monoclinic (P21/c) ZrO2 with Ge on 6.25% of the cation sites, clamped to the polar phase's (111) plane at +2% biaxial strain, in its own lowest orientation, one quasi-random Zr30Ge2O64 cell by DFT-r2SCAN (remark: not checked against measurements) => mean static permittivity (at fixed strain) 21.5, static permittivity normal to the film (at fixed strain, with its long axis at about 55° to the film's normal, its twofold axis at about 55° to the film's normal and the normal within its obtuse angle) 21.8, mean optical permittivity 4.96, lowest principal static permittivity (at fixed strain) 17.7, middle principal static permittivity (at fixed strain) 22.8, highest principal static permittivity (at fixed strain) 24.0
tetragonal (P42/nmc) HfO2 co-doped with 6.25 at.% Sc and 6.25 at.% Ta (cation basis), unstressed, disorder represented by a single Hf28Sc2Ta2O64 quasirandom cell by DFT (LDA) (remark: the same calculation in r2SCAN+rVV10 missed its lab check; the cell is held, and may deform if free; functionals disagree widely) => mean static permittivity (at fixed strain) 61.9, lowest principal static permittivity (at fixed strain) 19.0, middle principal static permittivity (at fixed strain) 72.6, highest principal static permittivity (at fixed strain) 94.0
perovskite-phase SrTiO3 with Sn occupying 6 of the Ti sites in 8 formula units, single stress-free SQS, space group P21, pseudocubic axes a ≤ b ≤ c, single-domain response at 0 K and constant strain by DFT-PBEsol (remark: the same calculation in r2SCAN+rVV10 missed its lab check; omits the quantum motion that keeps real SrTiO3 non-polar) => mean static permittivity 23.9, static permittivity along a 25.2, static permittivity along b 23.6, static permittivity along c 22.9
anatase TiO2:Ga,H (1 Ga replacing Ti, 1 interstitial H, 16-formula-unit cell), stress-free P1 cell, most stable atomic arrangement found, axes from the ideal anatase lattice (a ≤ b), evaluated for a single domain at 0 K with strain clamped by r2SCAN+rVV10 with PBEsol's Born charges and ε∞ (remark: this method missed its lab check) => mean static permittivity 44.5, static permittivity along a 53.6, static permittivity along b 54.2, static permittivity along c 25.7
tetragonal (P42/nmc) ZrO2 co-doped with 6.25 at.% Al and 6.25 at.% Ta (cation basis), unstressed, disorder represented by a single Zr28Al2Ta2O64 quasirandom cell by DFT-HSE06 (remark: the same calculation in r2SCAN+rVV10 missed its lab check; the tetragonal cell is distorted, and is tetragonal only on average; the cell is held, and may deform if free; functionals disagree widely) => mean static permittivity (at fixed strain) 27.9, lowest principal static permittivity (at fixed strain) 17.6, middle principal static permittivity (at fixed strain) 31.2, highest principal static permittivity (at fixed strain) 34.7
tetragonal P42/nmc Hf0.5Zr0.5O2 with Gd substituting 6.25% of the cation sites and charge-compensating vacancies on 1.56% of the O sites, epitaxially strained to the (111) plane of the polar phase at -1% biaxial strain, in its own lowest-energy orientation, single Hf15Zr15Gd2O63 SQS by r2SCAN+rVV10 (remark: this method missed its lab check; the tetragonal cell is distorted, and is tetragonal only on average; functionals disagree widely) => mean static permittivity (at fixed strain) 45.1, static permittivity normal to the film (at fixed strain, with its fourfold axis at about 55° to the film's normal) 48.3, lowest principal static permittivity (at fixed strain) 22.8, middle principal static permittivity (at fixed strain) 36.2, highest principal static permittivity (at fixed strain) 76.2
La-substituted m-phase Hf0.5Zr0.5O2 (P21/c) with a La cation fraction of 6.25% and a compensating O-vacancy fraction of 1.56%, epitaxially strained to the (001) plane of the polar phase at 0% biaxial strain, in its own lowest-energy orientation, single Hf15Zr15La2O63 SQS by r2SCAN+rVV10 (remark: not checked against measurements) => mean static permittivity (at fixed strain) 19.2, static permittivity normal to the film (at fixed strain, with its long axis along the film's normal and its twofold axis in the film's plane) 16.5, mean optical permittivity 4.75, lowest principal static permittivity (at fixed strain) 16.1, middle principal static permittivity (at fixed strain) 20.5, highest principal static permittivity (at fixed strain) 21.1
rutile TiO2 with 1 Ge for Ti in 8 formula units, (101) film clamped to the lattice of MoO2, space group P1, the ideal rutile cell's axes, single domain at 0 K and fixed strain by DFT-PBEsol (remark: the same calculation in r2SCAN+rVV10 missed its lab check; the cell is polar, so this may be a frozen ferroelectric's response; undoped rutile TiO2 comes out much too soft) => mean static permittivity 96.2, static permittivity normal to the film 93.8, static permittivity along a 81.8, static permittivity along b 85.3, static permittivity along c 122
tetragonal (P42/nmc) Hf0.5Zr0.5O2 with Ti on 6.25% of the cation sites, clamped to the polar phase's (001) plane at 0% biaxial strain, in its own lowest orientation, one quasi-random Hf15Zr15Ti2O64 cell by DFT-r2SCAN (remark: the same calculation in r2SCAN+rVV10 missed its lab check; the tetragonal cell is distorted, and is tetragonal only on average) => mean static permittivity (at fixed strain) 42.2, static permittivity normal to the film (at fixed strain, with its fourfold axis in the film's plane) 57.9, lowest principal static permittivity (at fixed strain) 18.2, middle principal static permittivity (at fixed strain) 50.1, highest principal static permittivity (at fixed strain) 58.4
ZrO2, tetragonal, S.G. P42/nmc, 9.38% of cation sites occupied by Ge, unstressed, disorder represented by a single Zr29Ge3O64 quasirandom cell by DFT (LDA) (remark: the same calculation in r2SCAN+rVV10 missed its lab check; the cell is held, and may deform if free) => mean static permittivity (at fixed strain) 30.7, lowest principal static permittivity (at fixed strain) 27.3, middle principal static permittivity (at fixed strain) 27.9, highest principal static permittivity (at fixed strain) 37.0
ZrO2, tetragonal, S.G. P42/nmc, 18.8% of cation sites occupied by Ge, unstressed, disorder represented by a single Zr26Ge6O64 quasirandom cell by DFT-HSE06 (remark: the same calculation in r2SCAN+rVV10 missed its lab check; the tetragonal cell is distorted, and is tetragonal only on average) => mean static permittivity (at fixed strain) 27.7, lowest principal static permittivity (at fixed strain) 18.0, middle principal static permittivity (at fixed strain) 29.8, highest principal static permittivity (at fixed strain) 35.3
(110)-oriented rock-salt MgO/CaO superlattice, 2 and 2 cation planes in turn, stress-free, space group Pmmn, pseudocubic axes a ≤ b, single domain at 0 K and fixed strain by DFT-PBEsol (remark: not checked against measurements; r2SCAN+rVV10 misses the rise in permittivity seen in real (Be,Mg)O films) => mean static permittivity 22.4, static permittivity normal to the layers 12.8, static permittivity along a 13.2, static permittivity along b 13.2, static permittivity along c 40.8
tetragonal P42/nmc Hf0.5Zr0.5O2 with Gd substituting 12.5% of the cation sites and charge-compensating vacancies on 3.12% of the O sites, epitaxially strained to the (111) plane of the polar phase at -2% biaxial strain, in its own lowest-energy orientation, single Hf14Zr14Gd4O62 SQS by DFT (LDA) (remark: the same calculation in r2SCAN+rVV10 missed its lab check; the tetragonal cell is distorted, and is tetragonal only on average; nearer to cubic than to tetragonal) => mean static permittivity (at fixed strain) 27.1, static permittivity normal to the film (at fixed strain, with its fourfold axis at about 55° to the film's normal) 29.4, lowest principal static permittivity (at fixed strain) 24.8, middle principal static permittivity (at fixed strain) 26.6, highest principal static permittivity (at fixed strain) 30.0
monoclinic (P21/c) Hf0.5Zr0.5O2 with Si on 3.12% of the cation sites and uncompensated vacancies on 3.12% of the O sites, stress-free, one quasi-random Zr16Hf15SiO62 cell by DFT-PBEsol (remark: not checked against measurements) => mean static permittivity (at fixed strain) 20.5, mean optical permittivity 5.68, lowest principal static permittivity (at fixed strain) 15.7, middle principal static permittivity (at fixed strain) 21.6, highest principal static permittivity (at fixed strain) 24.2
anatase TiO2 with 1 Ba for Ti and 2 F for O in 8 formula units, lowest arrangement found, stress-free, space group P-42m, the ideal anatase cell's axes a ≤ b, single domain at 0 K and fixed strain by DFT (LDA) (remark: the same calculation in r2SCAN+rVV10 missed its lab check) => mean static permittivity 35.1, static permittivity along a 41.2, static permittivity along b 41.2, static permittivity along c 22.9
tetragonal (P42/nmc) ZrO2 with La on 3.12% of the cation sites, Al on 3.12% of the cation sites and compensating vacancies on 1.56% of the O sites, stress-free, one quasi-random Zr30LaAlO63 cell by DFT-HSE06 (remark: the same calculation in r2SCAN+rVV10 missed its lab check; the tetragonal cell is distorted, and is tetragonal only on average) => mean static permittivity (at fixed strain) 38.6, lowest principal static permittivity (at fixed strain) 20.1, middle principal static permittivity (at fixed strain) 41.3, highest principal static permittivity (at fixed strain) 54.4
tetragonal P42/nmc phase of ZrO2 with Sn on 3.12% of the cation sublattice and charge-uncompensated vacancies on 3.12% of the O sublattice, unstressed, disorder represented by a single Zr31SnO62 quasirandom cell by DFT-HSE06 (remark: the same calculation in r2SCAN+rVV10 missed its lab check) => mean static permittivity (at fixed strain) 47.5, lowest principal static permittivity (at fixed strain) 19.8, middle principal static permittivity (at fixed strain) 57.0, highest principal static permittivity (at fixed strain) 65.7
Y-doped polar orthorhombic HfO2 (Pca2₁) with Y on 6.25% of cation sites and charge-compensating vacancies on 1.56% of O sites, (001) film, ε_xx = ε_yy = -1%, single SQS cell (Hf30Y2O63) by r2SCAN+rVV10 (remark: not checked against measurements) => mean static permittivity (at fixed strain) 20.3, static permittivity normal to the film (at fixed strain) 21.6, mean optical permittivity 4.67, static permittivity along the long axis a (at fixed strain) 18.0, static permittivity along b (at fixed strain) 21.2, static permittivity along the polar axis c (at fixed strain) 21.6
Gd-substituted m-phase Hf0.5Zr0.5O2 (P21/c) with a Gd cation fraction of 18.8% and a compensating O-vacancy fraction of 4.69%, unstressed, disorder represented by a single Hf13Zr13Gd6O61 quasirandom cell by DFT-HSE06 => mean static permittivity (at fixed strain) 17.8, lowest principal static permittivity (at fixed strain) 15.8, middle principal static permittivity (at fixed strain) 18.3, highest principal static permittivity (at fixed strain) 19.3
Al-doped rutile TiO2 with 2 Al replacing Ti and 1 O vacancy per 24 formula units, lowest-energy configuration found, relaxed at zero stress, space group Cm, ideal rutile axes a ≤ b, single domain, clamped, 0 K by DFT-PBEsol (remark: the same calculation in r2SCAN+rVV10 missed its lab check; a very soft mode makes the permittivity uncertain along one axis; functionals disagree over twofold along one direction; functionals disagree on whether it's polar; the cell is polar, so this may be a frozen ferroelectric's response; undoped rutile TiO2 comes out much too soft) => mean static permittivity 550, static permittivity along a 172, static permittivity along b 172, static permittivity along c 1310
rutile TiO2 with 1 Zr for Ti in 8 formula units, (001) film at -2% biaxial strain, space group C2/m, the ideal rutile cell's axes a ≤ b, single domain at 0 K and fixed strain by r2SCAN+rVV10 with PBEsol's Born charges and ε∞ (remark: this method missed its lab check; functionals disagree on whether it's polar; undoped rutile TiO2 comes out much too soft) => mean static permittivity 222, static permittivity normal to the film 305, static permittivity along a 181, static permittivity along b 181, static permittivity along c 305
polar orthorhombic (Pca21) HfO2 with Gd on 12.5% of the cation sites and Nb on 12.5% of the cation sites, stress-free, one quasi-random Hf24Gd4Nb4O64 cell by DFT-HSE06 => mean static permittivity (at fixed strain) 25.4, static permittivity along the long axis a (at fixed strain) 20.8, static permittivity along b (at fixed strain) 27.4, static permittivity along the polar axis c (at fixed strain) 27.9
tetragonal (P42/nmc) ZrO2 doped with Al on 6.25% of the cation sites, with compensating vacancies on 1.56% and uncompensated vacancies on 1.56% of the O sites, unstressed, disorder represented by a single Zr30Al2O62 quasirandom cell by DFT-HSE06 (remark: the same calculation in r2SCAN+rVV10 missed its lab check) => mean static permittivity (at fixed strain) 43.1, lowest principal static permittivity (at fixed strain) 19.5, middle principal static permittivity (at fixed strain) 45.7, highest principal static permittivity (at fixed strain) 64.2
tetragonal (P42/nmc) ZrO2 co-doped with 12.5 at.% La and 12.5 at.% Ta (cation basis), unstressed, disorder represented by a single Zr24La4Ta4O64 quasirandom cell by r2SCAN+rVV10 (remark: this method missed its lab check; the tetragonal cell is distorted, and is tetragonal only on average) => mean static permittivity (at fixed strain) 39.7, lowest principal static permittivity (at fixed strain) 25.6, middle principal static permittivity (at fixed strain) 45.8, highest principal static permittivity (at fixed strain) 47.8
(La, Al) co-substituted perovskite SrTiO3 (1 La on Sr sites and 1 Al on Ti sites per 4 formula units), +2% biaxially strained (110) film, most favorable arrangement found, P1 structure, a ≤ b in the pseudocubic setting, single-domain fixed-strain response at 0 K by DFT (LDA) (remark: the same calculation in r2SCAN+rVV10 missed its lab check; functionals disagree on how polar it is; for one orientation of the dopants; the cell is polar, so this may be a frozen ferroelectric's response; omits the quantum motion that keeps real SrTiO3 non-polar) => mean static permittivity 142, static permittivity normal to the film 116, static permittivity along a 128, static permittivity along b 207, static permittivity along c 90.1
monoclinic (P21/c) Hf0.25Zr0.75O2, stress-free, one quasi-random Zr24Hf8O64 cell by DFT-PBEsol => mean static permittivity (at fixed strain) 20.0, lowest principal static permittivity (at fixed strain) 16.4, middle principal static permittivity (at fixed strain) 20.8, highest principal static permittivity (at fixed strain) 22.9
monoclinic P21/c Hf0.5Zr0.5O2 co-doped with Sc (12.5%) and Ta (12.5%) on the cation sublattice, unstressed, disorder represented by a single Hf12Zr12Sc4Ta4O64 quasirandom cell by r2SCAN+rVV10 => mean static permittivity (at fixed strain) 19.2, lowest principal static permittivity (at fixed strain) 15.6, middle principal static permittivity (at fixed strain) 20.1, highest principal static permittivity (at fixed strain) 21.9
Gd-substituted m-phase Hf0.5Zr0.5O2 (P21/c) with a Gd cation fraction of 12.5% and a compensating O-vacancy fraction of 3.12%, unstressed, disorder represented by a single Hf14Zr14Gd4O62 quasirandom cell by DFT-HSE06 => mean static permittivity (at fixed strain) 18.2, lowest principal static permittivity (at fixed strain) 15.9, middle principal static permittivity (at fixed strain) 18.6, highest principal static permittivity (at fixed strain) 20.2
La-substituted anatase TiO2 with 4 La on the Ti sublattice and 2 vacancies on the O sublattice per 8 f.u., lowest-energy config. found, stress = 0, SG P21/c, ideal anatase axes, a ≤ b, single domain, const. strain, T = 0 K by DFT (LDA) (remark: the same calculation in r2SCAN+rVV10 missed its lab check; the anatase cell is probably only metastable; the anatase cell is partly reconstructed) => mean static permittivity 13.4, static permittivity along a 12.2, static permittivity along b 15.2, static permittivity along c 12.8
tetragonal (P42/nmc) HfO2 with Ce on 12.5% of the cation sites, with the dopants filling adjacent cation planes in turn, normal to the polar phase's c axis, stress-free, Hf28Ce4O64 cell by DFT-HSE06 (remark: the same calculation in r2SCAN+rVV10 missed its lab check; the tetragonal cell is distorted, and is tetragonal only on average) => mean static permittivity (at fixed strain) 30.7, lowest principal static permittivity (at fixed strain) 26.2, middle principal static permittivity (at fixed strain) 30.6, highest principal static permittivity (at fixed strain) 35.3
Er-substituted m-phase HfO2 (P21/c) with an Er cation fraction of 6.25% and a compensating O-vacancy fraction of 1.56%, epitaxially strained to the (111) plane of the polar phase at -2% biaxial strain, in its own lowest-energy orientation, single Hf30Er2O63 SQS by DFT-r2SCAN (remark: not checked against measurements; the monoclinic phase is strongly distorted) => mean static permittivity (at fixed strain) 20.9, static permittivity normal to the film (at fixed strain, with its long axis at about 55° to the film's normal, its twofold axis at about 55° to the film's normal and the normal within its acute angle) 21.2, mean optical permittivity 4.50, lowest principal static permittivity (at fixed strain) 16.0, middle principal static permittivity (at fixed strain) 20.3, highest principal static permittivity (at fixed strain) 26.3
perovskite SrHfO3 with 1 Hf for Sr and 1 Sr vacancy in 8 formula units, lowest arrangement found, stress-free, space group Pmm2, pseudocubic axes a ≤ b ≤ c, single domain at 0 K and fixed strain by r2SCAN+rVV10 with PBEsol's Born charges and ε∞ (remark: this method missed its lab check) => mean static permittivity 25.5, static permittivity along a 30.1, static permittivity along b 23.4, static permittivity along c 23.1